compound & space group & method & incompressibility [GPa] \\
\hline
CdSc$_{4}$C$_{2}$S & No. 187 & DFT (PBEsol) & 94 \\
NbNiSi$_{2}$ & No. 129 & PET-OMat-S (machine-learned potential) & 168 \\